DFT results

Calculations on Cl substituting for Al at the Σ3 (111)[1-10] symmetric tilt grain boundary in IrAl with the CsCl structure (substituting on the most open Al site, one solute atom per 0.62 nm²) with DFT (r2SCAN) (remark: not checked against measurements) yield an energy of the segregated solute minus that of the solute on a substitutional site in bulk IrAl of -2.12 eV.